Simulation summary

Compound, Symmetry, Functional, Remark, Magnetization M [μB/atom]
ordered Cs0.75Li0.25Pb, No. 115, DFT-PBE, -, 0.00
Cs4Co3O8, No. 81, r2SCAN+U, the magnetic order is undecided, 0.00
ordered B2Se2.5S0.5, No. 11, r2SCAN+rVV10, -, 0.00
Fe2(AsO4)(PO4), No. 1, r2SCAN+U, -, 0.00
SrY2TiO6, No. 4, r2SCANh, -, 0.00
Si4B2O11, No. 5, r2SCAN+rVV10, -, 0.00
MnCrF4, I4/mcm, r2SCAN+rVV10, -, 0.17
K3MnO3, No. 14, r2SCAN+U, -, 0.00
LaMnSbO, No. 129, DFT-PBE, -, 0.00
Y3Ir2, P4/mbm, DFT-r2SCAN, -, 0.00
BaPbCu4O4, P2/c, DFT-r2SCAN, -, 0.00
CsAgTe, No. 129, DFT-r2SCAN, -, 0.00
Ca3CrS4, No. 64, r2SCAN+rVV10, -, 0.50
LiBe(SO4)F, No. 9, DFT-r2SCAN, -, 0.00
CsNb2O4, No. 25, DFT-r2SCAN, -, 0.04
Rb3LaBr6, No. 148, r2SCAN0, -, 0.00
Li2NiSn, No. 216, DFT-r2SCAN, -, 0.00
Li2ThTeO6, No. 4, DFT-r2SCAN, -, 0.00
K2RuTaO6, No. 194, DFT-r2SCAN, -, 0.00
RbLu2OF5, No. 119, DFT-r2SCAN, -, 0.00
Li2IrSn, No. 216, DFT-r2SCAN, -, 0.00
CsLi2CuS2, No. 139, r2SCAN+rVV10, -, 0.00
MnFe5Al4, No. 83, DFT-PBEsol, -, 0.01
Ca2MnO4, No. 64, DFT-r2SCAN, -, 0.00
IrF6, R-3, DFT-HSE06, -, 0.00
GdO(OH), No. 11, DFT-PBE, -, 0.00
Li2Lu2FeO5, P21/m, DFT-r2SCAN, the magnetic order is undecided, 0.00
BaCr2Te2, I4/mmm, r2SCAN+rVV10, -, 0.00
TiCr2, No. 139, DFT-r2SCAN, -, 0.00
Ag3VS4, No. 215, r2SCAN+rVV10, -, 0.00
Be2MnO4, No. 65, r2SCAN+U, -, 0.00
SrTaO2N, Pmc21, r2SCANh, -, 0.00